Calculated properties

Task: estimate the DFT-r2SCAN result for Sr3Cu3Zn2 (Cmcm).
Answer: bandwidth of hyperbolic dispersion 0.00 eV and ⟨ε2^inter⟩ (800–2500 nm) 42

Q: What does DFT-r2SCAN give for Fe2PtGa (P4/mmm)?
A: The bandwidth of hyperbolic dispersion is 0.00 eV and the ⟨ε2^inter⟩ (800–2500 nm) is 39.

Q: What does DFT-r2SCAN give for Sc3Ir2Ga3 (P-62m)?
A: The bandwidth of hyperbolic dispersion is 0.00 eV and the ⟨ε2^inter⟩ (800–2500 nm) is 61.

Task: estimate the DFT-r2SCAN result for Pd3Bi2Sb2 (C2/m).
Answer: bandwidth of hyperbolic dispersion 0.00 eV and ⟨ε2^inter⟩ (800–2500 nm) 53

Q: What does DFT-r2SCAN give for YZrRhIr (P4mm)?
A: The bandwidth of hyperbolic dispersion is 0.00 eV and the ⟨ε2^inter⟩ (800–2500 nm) is 28.

Task: estimate the DFT-r2SCAN result for Pd3Au2Ga8 (Cmmm).
Answer: bandwidth of hyperbolic dispersion 0.00 eV and ⟨ε2^inter⟩ (800–2500 nm) 51

Q: What does DFT-r2SCAN give for Ca3Mg7Au4 (C2/m)?
A: The bandwidth of hyperbolic dispersion is 0.00 eV and the ⟨ε2^inter⟩ (800–2500 nm) is 51.

Q: What does DFT-r2SCAN give for NiAl5 (P4/mmm)?
A: The bandwidth of hyperbolic dispersion is 0.00 eV and the ⟨ε2^inter⟩ (800–2500 nm) is 90.

Task: estimate the DFT-r2SCAN result for PtZn2Al (Pmmn).
Answer: bandwidth of hyperbolic dispersion 0.00 eV and ⟨ε2^inter⟩ (800–2500 nm) 29

Task: estimate the DFT-r2SCAN result for BaNi2Ge2 (C2/m).
Answer: bandwidth of hyperbolic dispersion 0.00 eV and ⟨ε2^inter⟩ (800–2500 nm) 22

Task: estimate the DFT-r2SCAN result for Ni2AuAl (Pmmn).
Answer: bandwidth of hyperbolic dispersion 0.00 eV and ⟨ε2^inter⟩ (800–2500 nm) 33

Task: estimate the DFT-r2SCAN result for Sn4P3 (R-3m).
Answer: bandwidth of hyperbolic dispersion 0.00 eV and ⟨ε2^inter⟩ (800–2500 nm) 27

Task: estimate the DFT-r2SCAN result for RhAu2Ga8 (C2/m).
Answer: bandwidth of hyperbolic dispersion 0.00 eV and ⟨ε2^inter⟩ (800–2500 nm) 64

Task: estimate the DFT-r2SCAN result for Ca3Pd4Al4 (Immm).
Answer: bandwidth of hyperbolic dispersion 0.00 eV and ⟨ε2^inter⟩ (800–2500 nm) 36

Q: What does DFT-r2SCAN give for Sc4PdAg2Ga (R-3m)?
A: The bandwidth of hyperbolic dispersion is 0.00 eV and the ⟨ε2^inter⟩ (800–2500 nm) is 20.

Task: estimate the DFT-r2SCAN result for DyNiGa (Pnma).
Answer: bandwidth of hyperbolic dispersion 0.00 eV and ⟨ε2^inter⟩ (800–2500 nm) 42

Task: estimate the DFT-r2SCAN result for CaRh2Zn4 (P4_2/mnm).
Answer: bandwidth of hyperbolic dispersion 0.00 eV and ⟨ε2^inter⟩ (800–2500 nm) 32

Task: estimate the DFT-r2SCAN result for NiPd2As2 (Ibam).
Answer: bandwidth of hyperbolic dispersion 0.00 eV and ⟨ε2^inter⟩ (800–2500 nm) 38

Task: estimate the DFT-r2SCAN result for Ba2Sr2Mg3 (R-3m).
Answer: bandwidth of hyperbolic dispersion 0.00 eV and ⟨ε2^inter⟩ (800–2500 nm) 30

Q: What does DFT-r2SCAN give for GaHf3N2 (P6_3/mmc)?
A: The bandwidth of hyperbolic dispersion is 0.00 eV and the ⟨ε2^inter⟩ (800–2500 nm) is 40.

Task: estimate the DFT-r2SCAN result for Ca3Pt2In (Immm).
Answer: bandwidth of hyperbolic dispersion 0.00 eV and ⟨ε2^inter⟩ (800–2500 nm) 22

Task: estimate the DFT-r2SCAN result for Ca2Pt4SnSi3 (P-4m2).
Answer: bandwidth of hyperbolic dispersion 0.00 eV and ⟨ε2^inter⟩ (800–2500 nm) 39

Task: estimate the DFT-r2SCAN result for YCuGa5 (P4/mmm).
Answer: bandwidth of hyperbolic dispersion 0.00 eV and ⟨ε2^inter⟩ (800–2500 nm) 48

Q: What does DFT-r2SCAN give for HfPdPtAu (I-4m2)?
A: The bandwidth of hyperbolic dispersion is 0.01 eV and the ⟨ε2^inter⟩ (800–2500 nm) is 5.9.